[rev-vdW-DF2] a-SiO₂ terminated by OH at an areal density of 4.1 nm⁻², band of the bend of OH bonded to Si (the higher in wavenumber of 2 such; one mode per cell) at the reacting site after the step O-H* + SiMe3Cl → O-SiMe3* + HCl, 1.5 nm² cell (remark: not checked against measurements; one small patch, and a learned potential made the glass; the product may have lower forms): infrared intensity per cell for polarization perpendicular to the surface = 31 km/mol
[rev-vdW-DF2] NH2NH adsorbed on Ru(0001) precovered with 1.9 (MeCp) per nm², 1.59 nm² cell (remark: this method missed its lab check on clean surfaces; the clean surface's cell may differ in width): change in adsorption energy relative to the clean surface (positive = weaker binding) = 0.40 eV
[PBEsol on HSE06 geometries] germanium, substitutional Mg dopant, at the measured lattice, charge -1, spin 1/2, about Cs symmetry, nucleus: Ge with 4 Ge at 2.44 to 2.46 Å, 6.32 Å from the atom with the most spin, mean of 2 alike (remark: not fully relaxed; probably depends on the cell's size; sensitive to the k-mesh): spin density integrated over the atom's Voronoi cell = 0.018 electrons
[r²SCAN] beta-silicon nitride, N monovacancy paired with a C substitutional on N, on the N site with 3 Si neighbours at a mean 1.73 Å and the N site with 3 Si neighbours at a mean 1.74 Å, net spin 1 μB at charge +1 and 0 μB at charge 0, in a metastable form at charge +1 (remark: one charge is never the lowest (negative U)): total mass-weighted distortion ΔQ (+1/0) = 3.56 amu^½ Å, max. atomic displacement, +1/0 = 0.56 angstrom
[ωB97X-D3(BJ)] entrance-channel complex of the gas-phase WOF₄ + CH₃CH₂OH → WO(CH₃CH₂O)F₃ + HF protolysis, singlet: H-F internuclear distance for the bond formed in going from reactants to products = 2.53 angstrom, MBO of the H–F bond that forms in the reaction = 0.00
[RPBE] diffusion of the pair of substitutional P and a vacancy on Al sites along the coincidence interface of Al3Sc(111) with O-terminated α-quartz SiO2(0001), matched at 3:4 surface cells, rotated by 30°, SiO2 strained by 1.7% and 1.7% (remark: the same calculation in r2SCAN missed its lab check; an idealized interface; a lower structure may exist): energy change on moving the defect from bulk Al₃Sc to the boundary (negative if energetically favourable) = -2.96 eV
[r²SCAN] silicon, interstitial Cl atom paired with a substitutional C dopant, net spin 0 μB at charge +1 and 1 μB at charge 0 (remark: such barriers missed their lab check, and real ones can be far lower): classical h⁺ capture barrier (CCD curve crossing, q_initial = 0) = 0.38 eV
[PBEsol on r²SCAN geometries] vanadium nitride (P6̄m2, No. 187), Zn in solid solution, rich limits set by the pure elements or spontaneous vacancies, ignoring other compounds (remark: not checked against measurements; a structure wasn't relaxed in its final electronic state): equilibrium activation energy for diffusion by the interstitial mechanism, relative to its most stable site (V-rich limit) = 7.52 eV, equilibrium activation energy for diffusion by the interstitial mechanism, relative to its most stable site (N-rich limit) = 10.28 eV
[LDA] a bilayer of H-MoSTe (Te-Mo-S from the bottom) on MoSe2 in AbA BcB stacking, sites lettered from the bottom, anions in capitals, strained to a common lattice (remark: not checked against measurements): computed VBM–CBM gap = 0.81 eV
[HSE06] monoclinic HfO2 (P21/c), Re on Hf's site: nearest-neighbour Re–O distance, charge state -5 = 2.08 angstrom, off-center distance of the Re dopant, charge state -5 = 0.61 angstrom
[PBEsol at r²SCAN's lattice] gallium phosphide, Ga monovacancy paired with a N substitutional on P, charge -3, C3v symmetry, local vibrational mode: the 2nd highest of 2, in a phonon gap (remark: its lab check passed, but had no case like this): ω_harm (64-site cell, 1 k-point) = 292 cm⁻¹
[r²SCAN ΔSCF on r²SCAN+rVV10 geometries] wurtzite ZnO(101̄0) bearing 11.9 F per nm² after fluorination, Cl atom (bonded to 3 Zn of the surface) of reacted TiCl4 (split into Cl3Ti (on F, O and Zn) and Cl (on Zn)), coverage 0.75 per nm² (remark: its lab check passed, but had no case like this; the surface is metastable, as it has a lower form; other products may be lower): Cl 2p3/2 BE (vs. E_vac of the adsorbate-free surface, one-point calibration to experiment) = 206.01 eV
[r²SCAN+rVV10//rev-vdW-DF2] H adatom on F-precovered, Si-terminated Mo₃Si(110) (8.9 F/nm²), 1.35 nm² cell (remark: the same calculation in rev-vdW-DF2 missed its lab check on clean surfaces; the surface itself rearranges): E_f [reference species: H₂(g)] = -0.36 eV, change in adsorption energy relative to the clean surface (positive = weaker binding) = -0.22 eV
[rev-vdW-DF2] adsorbate-free Mo(110), band of the symmetric C-H stretch of CH3 bonded to Pt (one mode per cell) at the reacting site after the step Pt(MeCp)Me3 → Pt(MeCp)Me2* + Me*, 1.1 nm² cell (remark: such values missed their lab check in r2SCAN+rVV10; other bonds also changed, which the equation doesn't show; the product may have lower forms): harmonic vibrational wavenumber ν̃ = 2916 cm⁻¹
[HSE06 ΔSCF on r²SCAN geometries] wurtzite AlN (P63mc), Sc on Al's site next to interstitial N, charge -3, atom: Al with 5 N at 1.92 to 2.04 Å, 1.9 Å from the defect (remark: such values missed their lab check, which had only other elements): Al 2p core-level shift (CLS) referenced to the ideal bulk crystal = -1.87 eV
[RPBE at r²SCAN's lattice] 4H-SiC (P63mc), Mg on Si's site next to Si on C's site, 4H polytype, charge -1, C3v symmetry, local vibrational mode: the highest of 4, mostly of atoms other than the defect's Mg, 2-fold degenerate (remark: may lie within the host's longitudinal optical band): ω_harm = 959 cm⁻¹
[PBEsol ΔSCF on r²SCAN+rVV10 geometries] hydroxylated α-Al2O3(0001), with 15.3 bridging OH per nm², N atom (in C9H24N3Zr; bonded to 2 C and Zr; accepting an H bond from O; one of 3 alike) of the adsorbed product of the step O-H* + Zr(NEtMe)4 → O-Zr(NEtMe)3* + HNEtMe, coverage 0.73 per nm² (remark: not checked against measurements; the product may have lower forms): ΔE_B(N 1s) relative to N bound to 2 C and Zr in TEMAZr vapor = -1.38 eV
[rev-vdW-DF2//r²SCAN+rVV10] amorphous Si₂N₂O terminated with 1.7 NH₂, 3.4 OH and 3.4 NH groups per nm², etch step (*NH)(*O)Si(OH)2 + H2O(g) + H2O(g) → (*O)Si(OH)3 + *NH2 + H2O(g) (H2O breaking the Si-N back bond, with a second H2O as the proton's relay; once the site has reacted with 1 H2O), at the Si that starts bonded to O at 1.62, O at 1.63, O at 1.66 and N at 1.71 Å, whose 1.71 Å bond breaks, 1.18 nm² cell (remark: not checked against measurements; its edge-sharing tetrahedra may be unusually reactive; one patch of a glass that a learned potential made; one site of one small amorphous model; the surface is metastable, as it has a lower form): ΔE_rxn with reactants and products at infinite separation = 0.74 eV, reaction energy from separated reactants to adsorbed products = 0.15 eV, desorption energy E_des of the volatile product = 0.58 eV
[PBEsol ΔSCF on r²SCAN+rVV10 geometries] bare (111) surface of cubic bixbyite Y₂O₃, surface Y atom (bonded to 5 O, and to Cl of the adsorbate; 0.9 Å below the adsorbate-free surface's top heavy atom; one of 3 alike) beside reacted SiMe3Cl (split into C3H9Si (on O and Y) and Cl (on Y)), coverage 0.52 per nm² (remark: its lab check passed, but had no case like this; its calibration, in a metal, may not carry over; other products may be lower; less sure for a transition metal in a compound): Y 3d5/2 BE (vs. E_vac of the adsorbate-free surface, one-point calibration to experiment) = 160.92 eV
[r²SCAN ΔSCF on HSE06 geometries] HfO₂/SiO₂/Si(001) stack with La doping in the dielectric, O atom (bonded to 2 Si at 1.64 Å with an angle of 142°; 2.1 Å from the defect's centre; at the Si/SiO2 interface at the channel's lower face) at a Si dangling bond (backed by two Si and one O) with added Cl (charge 0; 0.4 Å into the amorphous SiO2 from the Si/SiO2 interface at the channel's lower face) in a stack (remark: atoms' shifts narrowly missed their lab check; one small model of the interface): ΔBE of O 1s (reference: mean line inside the a-SiO₂ on top of the channel, defect absent) = -1.16 eV
[r²SCAN+rVV10//rev-vdW-DF2] N₂H₄ on Ir(111) with 2.5 Me-amd nm⁻² preadsorbed, 1.61 nm² cell, Me-amd: N,N'-dimethylacetamidinate (remark: the same calculation in rev-vdW-DF2 missed its lab check on clean surfaces; the clean surface's cell may differ in width): change in adsorption energy relative to the clean surface (positive = weaker binding) = 0.53 eV
[HSE06] monoclinic zirconia (P2₁/c, No. 14), Pd substitutional on Zr, net spin 1 μB at charge -1 and 0 μB at charge -2, in a metastable form at charge -1 (remark: such values missed their lab check): PL FWHM (0 K, electron capture, initial charge -1) = 0.53 eV
[r²SCAN+rVV10] a-InGaZnO₄ terminated by OH at an areal density of 6.9 nm⁻², loss peak (mostly the O-H stretch of OH bonded to Ga and In) in the infrared difference spectrum (after less before, reacting groups only, field normal to the surface, 20 cm-1 line width) of the step O-H* + Si2Cl6 → O-Si(SiCl3)Cl2* + HCl (SiCl3 = trichlorosilyl), 1.2 nm² cell (remark: not checked against measurements; one small patch, and a learned potential made the glass; the product may have lower forms): equivalent single-line IR intensity of the bleach (peak-height basis, per cell) = 13 km/mol
[HISS] MgO (Fm-3m), Hf on Mg's site, net spin 0 μB at charge +2 and 1 μB at charge +1: total mass-weighted distortion ΔQ (+2/+1) = 1.13 amu^½ Å, max. atomic displacement, +2/+1 = 0.11 angstrom